Formula  System  Functional  Remark  Result
hydroxyl-covered (0001) face of alpha-Al₂O₃ bearing 15.3 bridged OH groups per square nanometre  Al atom (in C2H5Al; bonded to C, and to 3 O of the surface) of the adsorbed product of the step O-H* + O-AlEt2* → (O)2AlEt* + C2H6 (earlier: AlEt3 monomer binds at O-H and loses Et as C2H6), areal coverage of 0.73 per square nanometer  PBEsol ΔSCF on r²SCAN+rVV10 geometries  not checked against measurements; the product may have lower forms  ΔE_B(Al 2p3/2) vs. gas-phase Al(C2H5)3 (Al bonded to 3 C) -1.70 eV
pristine RuAl(110)  surface Al atom (bonded to 6 Ru and 3 Al, and to Cl of the adsorbate; level with the adsorbate-free surface's top heavy atom) beside reacted HfCl4 (split into Cl3Hf (on Al and Ru) and Cl (on Al and Ru)), areal coverage of 1.00 per square nanometer  RPBE ΔSCF on r²SCAN+rVV10 geometries  its lab check passed, but had no case like this; other products may be lower  Al 2p3/2 chemical shift referenced to the substrate's own Al 2p3/2 line 0.77 eV
pristine AlN(101̄0)  surface Al atom (bonded to 3 N, and to Cl of the adsorbate; 0.1 Å below the adsorbate-free surface's top heavy atom) beside reacted SiCl4 (split into Cl3Si (on Al and N) and Cl (on Al)), areal coverage of 1.08 per square nanometer  r²SCAN ΔSCF on r²SCAN+rVV10 geometries  its lab check passed, but had no case like this; other products may be lower  Al 2p3/2 chemical shift referenced to the substrate's own Al 2p3/2 line 0.44 eV; initial-state component of the Al 2p3/2 binding energy shift with respect to the substrate line 0.29 eV; ΔBE_final(Al 2p3/2) vs. substrate peak 0.15 eV
pristine NiAl(110)  surface Al atom (bonded to 6 Ni and 2 Al, and to N of the adsorbate; 0.4 Å above the adsorbate-free surface's top heavy atom; one of 2 alike) beside intact adsorbed Zr(NMe2)4, areal coverage of 1.08 per square nanometer  RPBE ΔSCF on r²SCAN+rVV10 geometries  its lab check passed, but had no case like this  Al 2p3/2 chemical shift referenced to the substrate's own Al 2p3/2 line 0.20 eV
clean Ir(111)  Al atom (bonded to 2 C, and to 3 Ir of the surface) of intact adsorbed AlEt3, areal coverage of 0.98 per square nanometer  PBEsol ΔSCF on r²SCAN+rVV10 geometries  not checked against measurements; partly dissociated, with a bond stretched by over 18%  core-level Al 2p3/2 binding-energy shift (relative to Al bonded to 3 C in gaseous AlEt3, after adding the adsorbate-free surface's work function) -0.44 eV
clean Ru(0001)  Al atom (in CH3Al; bonded to C, and to 3 Ru of the surface) of reacted AlHMe2 (split into CH4Al (on Ru) and CH3 (on Ru)), areal coverage of 0.99 per square nanometer  PBEsol ΔSCF on r²SCAN+rVV10 geometries  not checked against measurements; other products may be lower  core-level Al 2p3/2 binding-energy shift (relative to Al bonded to H and 2 C in gaseous AlHMe2, after adding the adsorbate-free surface's work function) -2.32 eV
α-cristobalite SiO₂(101) slab with single (Q3) silanols at a coverage of 4.9 nm⁻²  Al atom (in C4H10AlO4; bonded to O and C, and to 2 O of the surface) of the adsorbed product of the step O-AlMe(OiPr)* + O3 → O-Al(OiPr)(CH2-OOOH)* (earlier: AlMe2(OiPr) monomer binds at O-H and loses Me as CH4), areal coverage of 0.61 per square nanometer  PBEsol ΔSCF on r²SCAN+rVV10 geometries  not checked against measurements; the product may have lower forms  Al 2p3/2 binding energy shift vs. gaseous dimethylaluminum isopropoxide (reference Al bonded to O and 2 C) 0.18 eV
OH/H-terminated Si(100)-(2×1) (one of each per dimer, all OH on the same side of the dimer row)  Al atom (bonded to 2 C and Cl, and to O of the surface) of intact adsorbed AlMe2Cl, areal coverage of 0.85 per square nanometer  PBEsol ΔSCF on r²SCAN+rVV10 geometries  not checked against measurements  chemical shift of the aluminum 2p3/2 binding energy relative to aluminum bound to 2 C and Cl in vapour-phase dimethylaluminium chloride -2.66 eV